Mo2PoO8 (space group No. 164) by r²SCAN+D4 → ρ_calc 5.50 g/cm^3
LaCd2SbO6 (space group P-1) by r2SCAN meta-GGA → ρ_calc 7.18 g/cm^3, formation energy with respect to competing phases 16 meV atom⁻¹, cohesive energy (E_coh) 4.64 eV per atom
BiSBr (space group No. 59) by r²SCAN+rVV10 → ρ_calc 6.39 g/cm^3, cohesive energy (E_coh) 2.90 eV per atom; vs measured: BiSBr (Pnma): density 6.83 g/cm³ (298 K, X-ray)
ordered inverse spinel Mg2TiO4 by r²SCAN+rVV10 → ρ_calc 3.58 g/cm^3, formation energy with respect to competing phases 12 meV atom⁻¹, cohesive energy (E_coh) 6.05 eV per atom; vs measured: density 3.52 g/cm³ (tetragonal)
Li2GeS3 (space group No. 9) by r2SCAN meta-GGA → ρ_calc 2.49 g/cm^3, formation energy with respect to competing phases -19 meV atom⁻¹, cohesive energy (E_coh) 3.68 eV per atom
ThRhH6 (space group No. 166) by DFT (PBEsol) → ρ_calc 8.59 g/cm^3, total density of states (TDOS) at EF 0.23 per eV per atom
BaTaNbO6 (space group P63) by DFT (PBEsol) → ρ_calc 6.09 g/cm^3
IrAsSe (space group No. 31) by r²SCAN+rVV10 → ρ_calc 10.52 g/cm^3, formation energy with respect to competing phases 36 meV atom⁻¹, cohesive energy (E_coh) 5.05 eV per atom; vs measured: IrAsSe (pyrite-type derivative): density 10.97 g/cm³ (298 K, X-ray density)